## methylated amorphous SiO2 (a model of SiOCH), with 2.8 Si-CH3 and 1.4 OH per nm², reaction O-[C3H9Si]* + Si2Cl6 → O-Si(SiCl3)Cl2* + [C3H9Si]Cl at a full inhibitor layer of (dimethylamino)trimethylsilane (bound by SiMe3(NMe2) + H* → SiC3H9* + C2H7N; 0.7 per nm²), 1.45 nm² cell, gas at 10 Pa
transition-state theory on r2SCAN+rVV10 results
remark: not checked against measurements; an unconfirmed saddle; one patch of a glass that a learned potential made; the slab may have a lower form; with estimated vibrations
log10 of the net rate per site in s⁻¹ at 250 °C, ignoring competing reactions: -20.6
log10 of the net rate per site in s⁻¹ at 400 °C, ignoring competing reactions: -16.4
log10 of the net rate per site in s⁻¹ at 550 °C, ignoring competing reactions: -13.6

## clean (110) surface of tungsten, reaction HfCl4 → HfCl3* + Cl* at a full inhibitor layer of C6H6 (bound by C6H6 → C6H5* + ½ H2; 2.7 per nm²), less one molecule per cell,, A = 1.48 nm², P = 10 Pa
transition-state theory on rev-vdW-DF2//r2SCAN+rVV10 results
remark: not checked against measurements; from a constrained structure, not a true saddle; its electronic state is in doubt; the product can fall back, so it assumes a further step that takes 1 s; with estimated vibrations
log10 of the net rate per site in s⁻¹ at 150 °C, ignoring competing reactions: 0.9
log10 of the net rate per site in s⁻¹ at 250 °C, ignoring competing reactions: 0.8
log10 of the net rate per site in s⁻¹ at 350 °C, ignoring competing reactions: 0.7

## amorphous Si3N4 with 4.3 NH2 and 4.3 NH per nm², reaction N-H* + SiMe3(NMe2) → N-SiMe3* + HNMe2 (SiMe3(NMe2) = (dimethylamino)trimethylsilane), 1.16 nm² cell, gas at 10 Pa
transition-state theory on ωB97M-V//r2SCAN+rVV10 results
remark: r2SCAN+rVV10 missed its lab check on sticking probabilities; its edge-sharing tetrahedra may be unusually reactive; one patch of a glass that a learned potential made; the slab has a lower form
log10 of the net rate per site in s⁻¹ at 150 °C, ignoring competing reactions: -10.8
log10 of the net rate per site in s⁻¹ at 250 °C, ignoring competing reactions: -9.1
log10 of the net rate per site in s⁻¹ at 350 °C, ignoring competing reactions: -8.0
log10 of the net rate per site in s⁻¹ at 450 °C, ignoring competing reactions: -7.2

## amorphous HfO2 with 6.7 OH/nm², reaction O-H* + HfI4 → O-HfI3* + HI at a full inhibitor layer of aniline (bound by aniline + OH* → C6H6N* + H2O; 4.2 per nm²), A = 1.19 nm², P = 10 Pa
transition-state theory on optB88-vdW//r2SCAN+rVV10 results
remark: not checked against measurements; a higher saddle may lie on the way; one patch of a glass that a learned potential made; other bonds change too; with estimated vibrations
log10 of the net rate per site in s⁻¹ at 150 °C, ignoring competing reactions: -26.5
log10 of the net rate per site in s⁻¹ at 250 °C, ignoring competing reactions: -21.8
log10 of the net rate per site in s⁻¹ at 350 °C, ignoring competing reactions: -18.6

## clean (0001) surface of ruthenium, reaction [C2H3O2]* + Ru(EtCp)(NC4H4) → EtCp* + [C2H3O2]Ru(NC4H4)* (Ru(EtCp)(NC4H4) = (ethylcyclopentadienyl)(pyrrolyl)ruthenium) at a full inhibitor layer of acetic acid (bound by AcOH → C2H3O2* + ½ H2; 7.6 per nm²), less one molecule per cell,, A = 1.57 nm², P = 10 Pa
transition-state theory on rev-vdW-DF2//r2SCAN+rVV10 results
remark: not checked against measurements; from a constrained structure, not a true saddle; the final products' energy is unknown; with estimated vibrations
log10 of the net rate per site in s⁻¹ at 150 °C, ignoring competing reactions: -56.5
log10 of the net rate per site in s⁻¹ at 250 °C, ignoring competing reactions: -45.9
log10 of the net rate per site in s⁻¹ at 350 °C, ignoring competing reactions: -38.7

## amorphous Al2O3 with 7.2 OH per nm², reaction O-H* + MoCl5 → O-MoCl4* + HCl at a full inhibitor layer of aniline (bound by aniline + OH* → C6H6N* + H2O; 4.5 per nm²), 1.11 nm² cell, gas at 10 Pa
transition-state theory on rev-vdW-DF2//r2SCAN+rVV10 results
remark: not checked against measurements; from a constrained structure, not a true saddle; one patch of a glass that a learned potential made; the final products' energy is unknown; the slab has a lower form; with estimated vibrations
log10 of the net rate per site in s⁻¹ at 250 °C, ignoring competing reactions: -39.8
log10 of the net rate per site in s⁻¹ at 400 °C, ignoring competing reactions: -31.5
log10 of the net rate per site in s⁻¹ at 550 °C, ignoring competing reactions: -26.2